Calculated properties

[r2SCAN on HSE06 geometries] cubic indium oxide, complex of oxygen-site nitrogen and oxygen-site nitrogen, charge +3, spin 1/2, about C1 symmetry, nucleus: In with 5 O at 2.09 to 2.20 Å and 1 N at 2.45 Å, 3.25 Å from the atom with the most spin (remark: the isotropic part lacks core polarization): indium-115 isotropic HFC constant = 193 MHz, ¹¹⁵In dipolar hyperfine coupling T (A∥ = A_iso + 2T) = 16.9 MHz
[HSE06] IGZO in P2/m, complex of a gallium-on-zinc antisite defect and a vacancy on the indium sublattice, Ga and Zn ordered in rows, charge -1, spin 1/2, on the In site with 6 O at a mean 2.19 Å, about Cs symmetry, nucleus: In with 6 O at 2.15 to 2.21 Å, 3.83 Å from the atom with the most spin (remark: the isotropic part lacks core polarization): indium-115 isotropic HFC constant = -2.29 MHz, ¹¹⁵In dipolar hyperfine coupling T (A∥ = A_iso + 2T) = 0.39 MHz